Task: estimate the MACE-MPA-0 (machine-learned potential) result for CdHg2Zn3Se3S3 [Cm, monoclinic] (superlattice with 1/1 periodicity).
Answer: energy of formation -0.49 eV per atom

Q: What does PBE give for W3Mo [P42/mmc]?
A: The energy of formation is 0.08 eV per atom.

Task: estimate the MACE-MPA-0 (machine-learned potential) result for LaGdGe2Sn2 [Pmm2, orthorhombic] (superlattice with 2/2 periodicity).
Answer: energy of formation -0.50 eV per atom

Task: estimate the PET-OMat-S (machine-learned potential) result for Ti2CoCu [P4/nmm, tetragonal].
Answer: energy of formation -0.16 eV per atom

Task: estimate the MACE-MPA-0 (machine-learned potential) result for SnPbZrRuO6 [R3m, rhombohedral] (superlattice with 1/1 periodicity).
Answer: energy of formation -1.83 eV per atom

Task: estimate the PBE result for SnGeSe2 [Cm, monoclinic].
Answer: energy of formation -0.32 eV per atom

Q: What does r2SCAN give for Ga2AlBN2As2 [Pc, monoclinic] (superlattice with 2/2 periodicity) (remark: doubtful: it includes the strain energy of another functional's geometry)?
A: The energy of formation is -0.31 eV per atom.

Q: What does SCAN give for InGaPSb [Pmm2, orthorhombic] (remark: doubtful: it includes the strain energy of another functional's geometry)?
A: The energy of formation is -0.20 eV per atom.

Task: estimate the MS2 result for a two-dimensional crystal of MoTe2 (remark: doubtful: it includes the strain energy of another functional's geometry).
Answer: energy of formation -0.31 eV per atom

Task: estimate the r2SCAN result for paraelectric LiTaO3.
Answer: energy of formation -2.93 eV per atom
Measurements on LiTaO3 (hexagonal, R3c) find a formation enthalpy of -1419.2 kJ/mol (298 K).

Task: estimate the r2SCAN result for Th2N2BrCl [P21/m, monoclinic] (superlattice with 2/2 periodicity).
Answer: energy of formation -2.37 eV per atom

Task: estimate the SevenNet-l3i5 (machine-learned potential) result for CeLaTa2Se2 [P4mm].
Answer: energy of formation -0.64 eV per atom